(101) surface of α-cristobalite SiO2 with 4.9 Q³ silanols per nm², reaction Ge-O-H* + SiMe3(NMe2) → Ge-O-SiMe3* + HNMe2 (next cycle's ligand exchange; following O-H* + GeCl4 → O-GeCl3* + HCl and then O-GeCl3* + H2O → O-GeCl2(OH)* + HCl and then O-GeCl2(OH)* + H2O → O-GeCl(OH)2* + HCl and then O-GeCl(OH)2* + H2O → O-Ge(OH)3* + HCl; the grafted Ge is bonded to one O of the surface), calculated in a cell of 1.63 square nanometers by RPBE//r²SCAN+rVV10 (remark: r2SCAN+rVV10 missed its lab check on barriers) -> E(TS) − E(adsorbed reactants) 0.70 eV, energy of the activated complex with the isolated reactants taken as zero 0.69 eV, reverse barrier height measured from the adsorbed product state 1.04 eV